Calculated properties

Crystal & System & Theory & Remark & Result \\
\hline
decomposition of chemisorbed or physisorbed CH$_3$CH(CH$_3$)OH to surface-bound CH$_3$CH(CH$_3$)O and H on Si/Ti-terminated Ti$_5$Si$_3$(0001) & - & rev-vdW-DF2 & the program warned about an electronic state; the saddle is mainly another motion than the bond's breaking & O-H separation at the saddle point for the dissociating bond 1.05 Å; magnitude of the TS imaginary frequency with the slab atoms held fixed 23 cm-1; transition-state net Bader charge of the adsorbate -0.22 e; ΔE$_{ZPE}$‡ for the forward reaction -0.10 eV \\
hydrogenation of the surface acac ligand to Hacac* by H$_2$O*, leaving OH*, on Cu(111) & Hacac: acetylacetone (enol), acac: acetylacetonate & rev-vdW-DF2 & - & O-H separation at the saddle point for the dissociating bond 1.24 Å; d$_{TS}$(O-H), forming bond 1.18 Å; magnitude of the TS imaginary frequency with the slab atoms held fixed 336 cm-1; transition-state net Bader charge of the adsorbate -0.70 e; ΔE$_{ZPE}$‡ for the forward reaction -0.08 eV \\
CH$_3$OH* dissociation into CH$_3$O* + H* on the Rh(211) surface at an acac coverage of 1.7 nm⁻² & 1.78 nm² cell, acac: acetylacetonate & rev-vdW-DF2 & the barrier may be too high, as the path starts above the reactants' lowest state & O-H separation at the saddle point for the dissociating bond 1.37 Å; magnitude of the TS imaginary frequency with the slab atoms held fixed 1189 cm-1; transition-state net Bader charge of the adsorbate -0.22 e; ΔE$_{ZPE}$‡ for the forward reaction -0.24 eV \\
HCOOH* → HCOO* + H* on Mo(321) precovered with 10.8 F/nm² & 1.11 nm² cell & rev-vdW-DF2 & - & O-H separation at the saddle point for the dissociating bond 1.26 Å; magnitude of the TS imaginary frequency with the slab atoms held fixed 1204 cm-1; transition-state net Bader charge of the adsorbate -0.35 e; ΔE$_{ZPE}$‡ for the forward reaction -0.22 eV \\
H$_2$O* → OH* + H*, Ir(111), 2.5 Me-amd nm⁻² precoverage & 1.61 nm² cell, Me-amd: N,N'-dimethylacetamidinate & rev-vdW-DF2 & - & O-H separation at the saddle point for the dissociating bond 1.41 Å; magnitude of the TS imaginary frequency with the slab atoms held fixed 1081 cm-1; transition-state net Bader charge of the adsorbate -0.25 e; ΔE$_{ZPE}$‡ for the forward reaction -0.14 eV \\